Compound; Space group; Case; Functional; Remark; Result
interstitial Ti in amorphous HfAl₂O₅; -; q = +3, EF = Eg/2 above the VBM, average of the lowest-energy sites of all cells; DD-PBE0 on r2SCAN geometries; "not checked against measurements; a learned potential made the glass; the glass settled further in some cells"; E_sol vs. isolated Ti atom -8.15 eV
Ni3Si; Pm-3m; Hf on Ni's site, rich limits set by the pure elements or spontaneous vacancies, ignoring other compounds; r2SCAN meta-GGA; not checked against measurements; "heat of solution of bulk hafnium at the Ni-rich limit 0.78 eV; heat of solution of bulk hafnium at the Si-rich limit 0.20 eV"
hexagonal TaSi₂; P6₂22, #180; H bound to the Si vacancy, 2 Ta and 2 Si around the H atom, energy to form the vacancy counted, H₂ gas as the H source, removed Si placed in a pure Si reservoir; PBEsol on rescaled r2SCAN geometries; not checked against measurements; "dissolution energy neglecting zero-point vibrations 2.13 eV; ΔE_sol (with r2SCAN ZPE correction) 2.17 eV"
hexagonal AlV₂C; P6₃/mmc, #194; N bound to the V vacancy, 3 Al and 2 V around the N atom, energy to form the vacancy counted, N₂ gas as the N source, removed V placed in a pure V reservoir; PBEsol on rescaled r2SCAN geometries; not checked against measurements; "dissolution energy neglecting zero-point vibrations 3.01 eV; ΔE_sol (with r2SCAN ZPE correction) 3.05 eV"
cubic CoSi₂; Fm3̄m, #225; Heᵢ center, He(g) → He at the minimum-energy site, neighbors: 8 Si, 6 Co; r2SCAN+rVV10 on rescaled r2SCAN geometries; not checked against measurements; "dissolution energy neglecting zero-point vibrations 2.01 eV; ΔE_sol (with r2SCAN ZPE correction) 2.14 eV"
hexagonal TaN; P6̄m2, #187; Fe_Ta center, element-rich limits at μi = μi(pure element) or where a vacancy formation energy reaches zero, other compounds neglected; RPBE on r2SCAN geometries; not checked against measurements; "heat of solution of bulk iron at the Ta-rich limit 2.48 eV; heat of solution of bulk iron at the N-rich limit 0.59 eV"
orthorhombic ZrSi₂; Cmcm, #63; Rhᵢ center; r2SCAN meta-GGA; not checked against measurements; E_sol(Rh) vs. bulk Rh -1.42 eV
interstitial Mo in amorphous Sc₂O₃; -; q = +1, EF = Eg/2 above the VBM, average of the lowest-energy sites of all cells; HSE06 on r2SCAN geometries; "not checked against measurements; a learned potential made the glass; charge or spin leaves the guest in some cells; an electronic state is unsure"; E_sol vs. isolated Mo atom -2.69 eV
orthorhombic RhSi; Pnma, #62; vanadium replacing Si, element-rich limits at μi = μi(pure element) or where a vacancy formation energy reaches zero, other compounds neglected; r2SCAN meta-GGA; not checked against measurements; "heat of solution of bulk vanadium at the Rh-rich limit 0.44 eV; heat of solution of bulk vanadium at the Si-rich limit 2.13 eV"
cubic Mo₃Si; Pm3̄n, #223; Cr_Mo center; optB86b-vdW on r2SCAN geometries; not checked against measurements; solution energy of Cr relative to bulk Cr and bulk Mo 0.23 eV
orthorhombic NiSi; Pnma, #62; Ir_Ni center; optB86b-vdW on r2SCAN geometries; not checked against measurements; solution energy of Ir relative to bulk Ir and bulk Ni -0.38 eV
hexagonal Os; P6₃/mmc, #194; Be_Os center; optB86b-vdW on r2SCAN geometries; not checked against measurements; E_sol(Be) vs. bulk Be 1.01 eV
Ta; P42/mnm; Zn on Ta's site, the lowest of the inequivalent sites; r2SCAN meta-GGA; not checked against measurements; E_sol(Zn) vs. bulk Zn -0.01 eV
trigonal Ta₂N; P3̄1m, #162; Sb_N center, lowest-energy inequivalent site, rich limits bounded by the elemental phases or spontaneous vacancy formation, competing compounds not considered; optB86b-vdW on r2SCAN geometries; not checked against measurements; "heat of solution of bulk antimony at the Ta-rich limit 6.91 eV; heat of solution of bulk antimony at the N-rich limit 10.00 eV"
hexagonal Pd₂Si; P6̄2m, #189; Taᵢ center; RPBE on r2SCAN geometries; not checked against measurements; E_sol(Ta) vs. bulk Ta 1.28 eV
amorphous GeSe2; -; one He atom, at one cell's lowest site, centred 3.35 Å from the nearest atom of the undisturbed glass, closest contact He to Se 3.37 Å; PBE0-D3(BJ) on r2SCAN+rVV10 geometries; "not checked against measurements; a learned potential made the glass"; ΔE_sol (free gas → dissolved state, negative if exothermic) -0.03 eV